| Crystal | Space group | Functional | Result |
|---|---|---|---|
| Y2GeTe | R3m, no. 160 | r²SCAN+rVV10 | average QTAIM atomic volume of Y 17.0 Å3; average QTAIM atomic volume of Ge 35.5 Å3; average QTAIM atomic volume of Te 41.5 Å3 |
| Sr2MnGaS5 | P1 | r²SCAN | average QTAIM atomic volume of Sr 18.5 Å3; average QTAIM atomic volume of Mn 10.9 Å3; average QTAIM atomic volume of Ga 12.3 Å3; average QTAIM atomic volume of S 28.4 Å3 |
| BaSrAg2 | Fm-3m | r²SCAN | average QTAIM atomic volume of Ba 29.3 Å3; average QTAIM atomic volume of Sr 22.6 Å3; average QTAIM atomic volume of Ag 37.9 Å3 |
| LiNpClF4 | C2/m | r²SCAN+U | average QTAIM atomic volume of Li 3.1 Å3; average QTAIM atomic volume of Np 16.1 Å3; average QTAIM atomic volume of Cl 31.4 Å3; average QTAIM atomic volume of F 16.1 Å3 |